| Formula | Symmetry | System | Method | Remark | Highest Γ-point phonon frequency [cm⁻¹] |
|---|---|---|---|---|---|
| AuBiSe2 | P3m1 | - | PET-OMat-S (machine-learned potential) | without LO-TO splitting | 166 |
| AlBN2 | #156 | -1.5% biaxial strain parallel to (0001) | DFT-PBE | without LO-TO splitting | 1136 |